{"compound": "ZnO (zinc(II) oxide)", "system": "Na–Cu defect pair (NaZn–CuZn), charge 0, spin 1, about Cs symmetry", "method": "DD-PBE0 on HSE06 geometries", "sum of Cu atomic spin populations [electrons]": 0.99, "sum of Na atomic spin populations [electrons]": 0.00, "sum of O atomic spin populations [electrons]": 0.97, "sum of Zn atomic spin populations [electrons]": 0.04}
{"compound": "MgO (magnesia)", "system": "Cu on the Mg site (CuMg), charge 0, spin 1/2, about D4h symmetry", "method": "r²SCAN on HSE06 geometries", "sum of Cu atomic spin populations [electrons]": 0.69, "sum of Mg atomic spin populations [electrons]": 0.01, "sum of O atomic spin populations [electrons]": 0.31}